Calculated properties

[r2SCAN+rVV10] wurtzite ZnS with Ca on 33.3% of the cation sites, stress-free, one quasi-random Zn32Ca16S48 cell: density = 3.363 g/cm³, effective polar phonon frequency (perpendicular to c) = 215 cm-1, effective polar phonon frequency (along c) = 216 cm-1
[rev-vdW-DF2] solid Ga(C7H14NOS)3 (C7H14NOS has SMILES CC(C)N(C(=O)[S-])C(C)C), molecular crystal, space group P-1, 2 formula units per primitive cell, hypothetical packing copied from the In analogue: density = 1.343 g/cm³, lowest optical phonon wavenumber at Γ = 22 cm-1
[rev-vdW-DF2] solid CoGa2(C5H10O2)2(tBu)4 (C5H10O2 has SMILES CC(C)(C[O-])C[O-]), P-1 molecular crystal, primitive cell of 3 formula units, disorder represented by an ordered model: density = 1.322 g/cm³
[rev-vdW-DF2] solid Cr(C9H10O)(CO)3 (C9H10O has SMILES CC1COc2ccccc21), molecular crystal, space group C2/c, Z = 8 in the primitive cell: density = 1.616 g/cm³, lattice constant along the unique axis = 7.431 Å